DFT results

Compound; Symmetry; Method; Theoretical Eg [eV]
monoclinic In₄Pb₃GeTe₄; No. 8; HSE06; 0.0